cubic AuInPdSc in F4̄3m, #216 | DFT (r2SCAN) | formation energy from the elements: -0.8 eV atom⁻¹
rhombohedral AuBr₂Li in R3̄m, #166 | r²SCAN+rVV10 | distance to the convex hull: 85 meV atom⁻¹ | E_coh: 2.95 eV atom⁻¹ | density: 6.01 g/cc | formation enthalpy with spin-orbit coupling: -0.833 eV atom⁻¹